Calculated properties

Within ωB97M-V//r²SCAN+rVV10, the ligand transfer F* + B(CH3)3 → CH3* + BF(CH3)2, which hands CH3 to a top Al atom (originally bonded to 3 O and 3 F) on surface-fluorinated α-Al₂O₃(0001), 15.3 F nm⁻² (surface area of 1.37 nm² per cell) (remark: r2SCAN+rVV10 missed its lab check on barriers; a surface atom is also pulled from its site; the product has a lower form) is found to have an effective barrier including desorption, defined as the largest rise from any state to a later state of 2.89 eV.